First-principles data

Sr2YNbO6 (P21/c) / r2SCAN / ΔHf: -3.4 eV per atom
Ca2TiO4 (P4_122, #91), (110) surface / r2SCAN (remark: on (110), next to Ca and O) / dissociative adsorption barrier of gas-phase H2 (r2SCAN): 0.042 eV / energy barrier for H2 dissociation from the molecularly adsorbed state (r²SCAN): 0.19 eV / r2SCAN transition-state energy for H2 dissociation: 0.04 eV / final-state energy for H2 dissociation onto adjacent sites (r2SCAN): -0.21 eV
defect chalcopyrite ZnGa2S4 (I-4) / r2SCAN+rVV10 / ΔHf: -0.9 eV per atom
Sr4Bi3 (I-43d, #220) / r2SCAN+rVV10 / mass per unit volume: 6.29 g/cc / energy above the convex hull of competing phases: 22 meV/atom / energy of cohesion: 3.30 eV per atom / total DOS at the Fermi energy: 0.81 per eV per atom
Ag3AsSe4 (I-42m), (103) surface / r2SCAN (remark: perhaps lowered by a distortion) / surface energy γ: 0.2 J/m²
YWB4 (Pbam, #55) / r2SCAN+rVV10 / mass per unit volume: 8.29 g/cc / energy above the convex hull of competing phases: -44 meV/atom / energy of cohesion: 6.97 eV per atom
BaZnO2 (P3_121, #152), start: r²SCAN / GW (G0W0@r2SCAN) / calculated band gap Eg: 4.4 eV
zircon-type ScAsO4, (100) surface / HSE06, as a correction to r2SCAN+rVV10 / ionization potential from the HSE06 hybrid functional: 9.25 eV / electron affinity χ calculated with HSE06: 3.21 eV
wurtzite SiC, Al interstitial (Al_i) / a hydrogen-like model (on r2SCAN's band mass) (remark: a hydrogen-like estimate) / donor level below the CBM: 0.05 eV
SrIr2O6 (Pnma, #62), (001) surface / r2SCAN / surface energy γ: 1.1 J/m²
Y4CoCu3 (Pm) / r2SCAN / bulk modulus B0: 70 GPa
hexagonal Dy2O3, O self-interstitial (O_i) / the study of a defect in DD-RSH-CAM (with r2SCAN's lattice and size correction) (remark: 4f levels left out) / EC − ED (DD-RSH-CAM): 5.95 eV / defect acceptor ionization energy EA − EV from DD-RSH-CAM: 3.57 eV / distance of the deepest charge transition level from the closer band edge, calculated with DD-RSH-CAM: 3.35 eV
Sc3Sb2Te (Immm) / r2SCAN / total magnetic moment per atom: 0.0 Bohr magnetons per atom
Zn2InSbO6 (R3, #146) / an optimally tuned hybrid with spin-orbit coupling / calculated band gap Eg: 3.6 eV
CaGe(BO3)2 (R-3, #148), (10-14) surface / r2SCAN / surface energy γ: 0.8 J/m²
MgZnO2 (Pnma) / r2SCAN / ΔHf: -2.1 eV per atom
BaIn (Cmcm, #63), (010) surface / r2SCAN / surface energy γ: 0.4 J/m²
AgZn2InPo4 (I-42m, #121) / r2SCAN+rVV10 / ΔHf: -0.2 eV per atom
Sr3CuZr4(AsO4)8 (P1, #1) / PBEsol / ΔHf: -2.1 eV per atom
MoIr2 (Pnma, #62), (010) surface / r2SCAN / surface energy γ: 2.9 J/m²
SiTe (P-3m1, #164) / r2SCAN+rVV10 / ΔHf: 0.4 eV per atom
ZrCoBi (F-43m, #216) / r2SCAN / ΔHf: -0.4 eV per atom
In4SnSb4 (I4/m) / r2SCAN+rVV10 / volume: 28 Å^3/atom
Co2NbGa (P4/mmm, #123), (111) surface / r2SCAN (remark: on (111), next to Co, Ga and Nb) / dissociative adsorption barrier of gas-phase N2 (r2SCAN): 0.32 eV / energy barrier for N2 dissociation from the molecularly adsorbed state (r²SCAN): 1.00 eV / r2SCAN transition-state energy for N2 dissociation: 0.323 eV / final-state energy for N2 dissociation onto adjacent sites (r2SCAN): -1.21 eV
Ga2TeSe2 (Cc, #9) / r2SCAN+rVV10 / elastic shear modulus: 24 GPa / Young's modulus (Y): 59 GPa
BaGaAlS4 (P4/nbm, #125) / r2SCAN+rVV10 / ΔHf: -1.6 eV per atom
Ca2PtIrO6 (C2/m, #12) / r2SCAN / mass per unit volume: 8.23 g/cc / energy above the convex hull of competing phases: 5 meV/atom / energy of cohesion: 5.23 eV per atom
CaV4O9 (P4/n, #85) / r2SCAN+U (remark: the magnetic order is undecided) / largest atomic magnetic moment: 0.70 Bohr magnetons / volume magnetization μ0M: 0.00 T / energy of the lowest non-ferromagnetic order relative to the ferromagnetic state: -3 meV per magnetic atom
Y3Pd4Al7 (C2/m, #12), (20-1) surface / r2SCAN+rVV10 / vacuum work function: 4.2 eV
Zr2TiN (P63/mmc), (10-10) surface, slab: large / r2SCAN / r²SCAN ΔE_ads(F): -3.398 eV
Zr3Co8Al (R3m, #160), (0001) surface / r2SCAN / surface energy γ: 2.2 J/m²
KMgIn3 (I-4m2), (103) surface / r2SCAN (remark: on the In side of (103), next to In and K) / dissociative adsorption barrier of gas-phase H2 (r2SCAN): 0.478 eV / r2SCAN transition-state energy for H2 dissociation: 0.48 eV / final-state energy for H2 dissociation onto adjacent sites (r2SCAN): -0.09 eV